{"formula": "AgZn2InS4", "sg": "I-4, no. 82", "case": "carriers: electrons", "xc": "full matrix elements in PBEsol, on HSE06's bands", "electron mobility calculated with full electron–phonon matrix elements [cm²/(V s)]": 490}